Computed values

Q: What does r²SCAN molecular dynamics give for one impact of a neutral 50 eV Ar atom on a-SiO2 surface at a free OH coverage of 1.4 per nm² (incident along the normal, aimed at a point 0.1 Å from the highest Si atom, on a line that passes 1.28 Å from O at the top and 1.96 Å from H 0.1 Å above the top, slab at 0 K, depths below the host's highest atom, negative above it) (remark: one trajectory, not a mean; a learned potential made the glass)?
A: The distance from the projectile to its nearest atom (at 32.6 fs) is 2.01 Å, the distance from the projectile to its nearest atom (at 49.2 fs) is 2.51 Å, the distance from the projectile to its nearest atom (at 64.8 fs) is 3.08 Å and the distance from the projectile to its nearest atom (at 79.8 fs) is 3.43 Å.

Q: What does r²SCAN molecular dynamics give for one impact of a neutral 75 eV Ar atom on fluorinated m-HfO2(-111) slab with F coverage of 18.3 nm⁻² (incidence 0° from the normal, target 0.1 Å from the outermost atom, F, straight path 0.08 Å from F elevated 1.8 Å above the top and 0.69 Å from Hf at the top, T_slab = 0 K, depth counted down from the host's highest atom, negative above) (remark: one trajectory, not a mean)?
A: The distance from the projectile to its nearest atom (at 0.7 fs) is 3.22 Å, the distance from the projectile to its nearest atom (at 4.1 fs) is 2.57 Å, the distance from the projectile to its nearest atom (at 7.5 fs) is 1.93 Å, the distance from the projectile to its nearest atom (at 11.1 fs) is 1.36 Å, the distance from the projectile to its nearest atom (at 14.6 fs) is 1.14 Å and the distance from the projectile to its nearest atom (at 16.5 fs) is 1.23 Å.